Calculated properties

At the r2SCAN level, an O atom (bonded to 3 In and 1 Ga; 3.15 Å from the defect) at interstitial H (charge -1; as a hydroxyl; nearest metals In at 2.6 Å, In at 2.6 Å, In at 2.8 Å, In at 2.9 Å and Zn at 2.9 Å) in amorphous In-Ga-Zn-O (In:Ga:Zn = 10:1:1) (remark: not checked against measurements; a learned potential made the glass; metals trap two of the electrons, and in HSE06 such forms are almost never as stable as charge +1; includes a lasting rearrangement of the glass; without the cell's charged background, about 0.2 eV higher per unit of positive charge; with the core hole its sign may differ) shows an initial-state O 1s binding-energy shift (relative to its element's mean in the defect-free film) of 0.21 eV and an initial-state O 1s binding-energy shift (relative to the same atom without the defect) of -0.05 eV. According to r2SCAN molecular dynamics, the N primary knock-on atom (PKA) in Si2N2O (sinoite structure, axes c < b < a, PKA bonded to 3 Si, 200-atom supercell, 0 K, recoil about 3° off [001] and 63° from the nearest bond direction, impact parameter 0.2 Å to the N atom 4.8 Å ahead, single trajectory at 61.6 eV PKA energy) has a distance of the struck atom from its site (at 25.85 fs) of 2.13 Å, a distance of the struck atom from its site (at 39.23 fs) of 2.55 Å, a distance of the struck atom from its site (at 57.89 fs) of 3.10 Å, a distance of the struck atom from its site (at 87.37 fs) of 3.56 Å, a distance of the struck atom from its site (at 129.7 fs) of 3.49 Å and a distance of the struck atom from its site (at 195.41 fs) of 3.20 Å. At the RPBE//rev-vdW-DF2 level, the bond-breaking step that turns adsorbed CH2CHCC into adsorbed CHCHCC plus hydrogen adatom on Si/Ti-terminated Ti5Si3(0001) (remark: not checked against measurements; the program warned about an electronic state) shows a reaction energy (each species adsorbed separately) of -0.61 eV. According to r2SCAN, a Ga atom (bonded to 4 O; 3.10 Å from the defect) at an O vacancy (charge +2; the missing O was bonded to 2 In, 1 Ga and 1 Zn; nearest metals In at 2.5 Å, Zn at 2.5 Å, In at 2.6 Å, Ga at 3.1 Å and Ga at 3.1 Å) in amorphous In-Ga-Zn-O (In:Ga:Zn = 3:2:1) (remark: such values missed their lab check; a learned potential made the glass) has a quadrupole coupling C_Q of ⁷¹Ga of 14.1 MHz and a field-gradient asymmetry η of 0.84. According to ωB97M-V/SMD//B3LYP-D4 with 12 explicit outer waters, the aqueous species As(PO4)(OH)2²⁻ (trigonal pyramidal, singlet, ligand bound by 1 phosphoryl O; ligand, in any protonation state: phosphate) has a total intrinsic atomic orbital charge on the outer waters of -0.68 e. At the optB88-vdW//rev-vdW-DF2 level, the reaction Zn(C2H5)2* → Zn(C2H5)* + C2H5* on Ru(0001) precovered with 3.1 Me-amd per nm² (1.59 nm² cell, Me-amd: N,N'-dimethylacetamidinate) (remark: the same calculation in rev-vdW-DF2 missed its lab check on clean surfaces' barriers; any barrier to entering the layer is left out) shows an energy of the transition state relative to the gas-phase reactant of -0.73 eV. According to r2SCAN on HSE06 geometries, the Si_{Hf}–V_{O} pair in ordered Hf0.5Zr0.5O2 (Pc) (polar orthorhombic phase, alternating Hf/Zr (001) layers, charge state -1, S = 1/2, O site coordinated by 2 Hf and 1 Zr (average distance 2.11 Å), approximately C1 symmetry) has a net spin on all the Hf atoms of 0.08 electrons, a net spin on all the O atoms of 0.30 electrons, a net spin on all the Si atoms of 0.46 electrons and a net spin on all the Zr atoms of 0.15 electrons. At the r2SCAN+rVV10 level, a top Zr atom (originally bonded to 6 F) carrying 4 C2H5 (the surface has 4 F fewer) on β-ZrF4(-111) (1.80 nm² cell) shows a Bader charge of the Zr atom of 2.30 e, a total Bader charge of the ligands of -1.81 e, an outward displacement of the Zr atom of 1.66 Å, a length of the Zr atom's shortest bond to the surface of 2.16 Å and a number of the Zr atom's remaining bonds to the surface of 2. At the HSE06 level, the Si_{Hf}–Sr_{Hf} pair in monoclinic HfO2 (P21/c) (charge -1, spin 1/2, about C1 symmetry, nucleus: Sr with 7 O at 2.27 to 2.61 Å, part of the defect, 4.41 Å from the atom with the most spin) (remark: this charge is never the stable one; the isotropic part lacks core polarization) shows a principal ⁸⁷Sr hyperfine value (smallest in size) of -3.59 MHz, a principal ⁸⁷Sr hyperfine value (middle in size) of -3.60 MHz and a principal ⁸⁷Sr hyperfine value (largest in size) of -7.47 MHz. At the PBEsol level, CuAl2 (I4/mcm) (C16 structure, uniaxial tension along [001], all other stress components relaxed) (remark: the structure may change to another form before the highest stress) shows a true tensile stress (at 6.9% tensile strain) of 6.47 GPa, a true tensile stress (at 7.5% tensile strain) of 6.50 GPa, a true tensile stress (at 8.8% tensile strain) of 6.66 GPa, a true tensile stress (at 10% tensile strain) of 7.56 GPa, a true tensile stress (at 11.2% tensile strain) of 8.38 GPa and a true tensile stress (at 11.9% tensile strain) of 8.26 GPa. According to TASK, a Ga vacancy with added H near the interface of Al2O3 on GaN(0001) (d = 3.4 Å into GaN, interface 1: Ga-polar GaN(0001)/Al2O3) (remark: one site in one model; the defect moves or rebonds away from this site; includes a wider rearrangement of the stack; the same calculation in HSE06 missed its lab check) has a transition level above valence band of GaN (+4/+3) of 0.20 eV and a transition level above valence band of GaN (+3/-1) of 0.97 eV. At the PBEsol on r2SCAN geometries level, Sb_Ti substitutional defect in amorphous Ti38B25N37 (site-averaged) (remark: not checked against measurements; a learned potential made the glass; sites were chosen for an easy hop of the host's atom) shows a barrier to hop into a neighbouring Ti vacancy of 0.74 eV. At the PBEsol level, O diffusion along a Σ9 symmetric tilt grain boundary in bcc W with (114) boundary plane and [1-10] tilt axis (remark: the same calculation in r2SCAN missed its lab check) shows a segregation energy from its most stable site in bulk W (negative if bound) of -2.97 eV. At the r2SCAN level, Mn diffusion along the Σ13 (510)[001] symmetric tilt grain boundary in fcc Cu (remark: this method missed its lab check) shows an activation energy including any defect formation (along [001]) of 1.32 eV, an activation energy including any defect formation (along [1-50]) of 2.08 eV, an activation energy in the easiest direction minus the bulk's of -0.57 eV and an activation energy in the easiest direction minus the bulk's, plus the segregation energy of -1.18 eV. At the r2SCAN on HSE06 geometries level, the Cl_{O}–La_{Zr} pair in baddeleyite (ZrO2) (charge -1, spin 1/2, on the O site with 3 Zr at a mean 2.09 Å, about C1 symmetry, nucleus: O with 4 Zr at 2.13 to 2.30 Å, 3.76 Å from the atom with the most spin) (remark: in a test radical the isotropic part was over 25% off the all-electron value) shows an isotropic ¹⁷O hyperfine coupling a of -2.42 MHz and an axial ¹⁷O hyperfine coupling b (A∥ = a + 2b) of -2.27 MHz. At the LAK on r2SCAN geometries level, an In atom (bonded to 5 O; 3.84 Å from the defect) at interstitial H (charge -1; as H on metal; nearest metals In at 1.8 Å, In at 1.9 Å, In at 3.0 Å, In at 3.5 Å and Zn at 3.6 Å) in amorphous In-Zn oxide (In:Zn = 5:1) (remark: such values missed their lab check, which had only other elements; a learned potential made the glass; usually not the lowest form at this charge; the sign means little, as η is near 1) shows a quadrupole coupling C_Q of ¹¹⁵In of 199 MHz. According to LAK on r2SCAN geometries, an O atom (bonded to 1 In and 2 Zn; 3.03 Å from the defect) at interstitial H (charge -1; as a hydroxyl; nearest metals Zn at 2.5 Å, Zn at 2.5 Å, In at 2.7 Å, Zn at 2.7 Å and Zn at 2.8 Å) in amorphous In-Ga-Zn-O (In:Ga:Zn = 1:1:4) (remark: such values missed their lab check; a learned potential made the glass; metals trap two of the electrons, and in HSE06 such forms are almost never as stable as charge +1; includes a lasting rearrangement of the glass) has a quadrupole coupling C_Q of ¹⁷O of 3.96 MHz. According to binary-encounter-Bethe (BEB) theory on G0W0 levels//ωB97X-D3(BJ), gaseous GaMeI (name: iodo(methyl)gallium) (remark: not checked against measurements) has a total electron-impact ionization cross section at 50 eV of 12.3 Å², a total electron-impact ionization cross section at 70 eV of 12.3 Å², a total electron-impact ionization cross section at 100 eV of 11.5 Å², a total electron-impact ionization cross section at 200 eV of 8.79 Å², a total electron-impact ionization cross section at 500 eV of 5.17 Å² and a total electron-impact ionization cross section at 1000 eV of 3.18 Å². At the rev-vdW-DF2//r2SCAN+rVV10 level, the etch reaction GaF3(s) + CH3SH(g) → GaF2(SCH3)(g) + HF(g) of GaF3 (bulk) (R-3c) (remark: only r2SCAN+rVV10 has a lab check's verdict) shows an overall reaction energy per atom removed of 1.89 eV. At the HSE06 ΔSCF on r2SCAN+rVV10 geometries level, a C atom (in C5H7O2; bonded to O and 2 C; one of 2 alike) of reacted acetylacetone (enol) (split into C5H7O2 (on In) and H (on O)) on hydroxylated (111)-oriented slab of bixbyite In2O3 with 3.4 bridged OH groups per nm² (surface coverage 0.56 nm⁻²) (remark: not checked against measurements; other products may be lower; less sure, as electrons probably drifted into a level that the hole pulls down) shows a core-level C 1s binding-energy shift (relative to C bonded to O and 2 C in gaseous Hacac, C-O 1.25 Å, C-C 1.43 to 1.50 Å) of -1.45 eV. At the PBE0-D3(BJ)/SMD//B3LYP-D4 with no outer waters level, the ligand exchange [La(C2H3O2)(H2O)8]²⁺ + C2H3O2⁻ ⇄ [La(C2H3O2)2(H2O)5]⁺ + 3 H2O in aqueous medium (ligand, in any protonation state: acetate) (remark: the same calculation in ωB97M-V/SMD missed its lab check; the method's mean absolute error on like measurements is 10.0 log units) shows a log10 of the binding constant at 25 °C of 6.5. At the BEEF-vdW on rev-vdW-DF2 geometries level, an ordered monolayer of the alkyne C6H10 (R-C≡CH → RCC* + ½ H2, R = butyl) on bare Al(111) (3.63 molecules per nm², 1 per cell) (remark: not checked against measurements) shows a work function of the uncoated surface of 4.29 eV. At the PBEsol with a finer k-mesh on r2SCAN+rVV10 geometries level, a polar Pca2_1 Hf0.5Zr0.5O2(001) slab between the Ta faces of two TaN(111) electrodes shorted together (8 cation layers thick, ordered alloy, rock-salt TaN strained to match the film, abrupt interfaces, single domain, polarization referenced to cubic fluorite, 1/2 extra H per outermost cation at the top interface, polarization pointing away from that interface) (remark: not checked against measurements; an electrode reconstructed in the reference capacitor; includes any change in the interface's reconstruction) shows an energy change from the stoichiometric interface (relative to H2 at 0 K, uncorrected) of -0.77 eV per H added. According to LDA, a bilayer of HfSSe (S-Hf-Se from the bottom) on HfS2 in AbC AcB stacking (stacking sequence read from the bottom up, capital letters denote anions, lattice-matched by strain) (remark: not checked against measurements) has a valence band maximum relative to the vacuum above of -5.742 eV and a conduction band minimum relative to the vacuum above of -5.402 eV.